First-principles data

the reaction Ru(CH2CHCH2)(CH2CHCH)(cod)* → Ru(CH2CHCH2)(cod)* + CH2CHCH* on Ru(0001) (cod: 1,5-cyclooctadiene) was studied in rev-vdW-DF2, where its Ru-C distance in the transition state (breaking bond) equals 2.96 Å, its magnitude of the transition state's imaginary frequency (rigid slab) equals 32 cm-1, its net Bader charge on the adsorbate in the transition state equals -0.86 e and its zero-point correction to the forward barrier equals -0.01 eV.